DFT (r2SCAN) run on ZrCdGa2 (P4/mmm) finished: frequency of the lowest Γ-point optical mode (negative values denote imaginary frequencies) = 110.4 cm⁻¹
DFT (r2SCAN) run on cubic MgZrIrTl (F-43m) finished: computed bandgap energy = 0.79 eV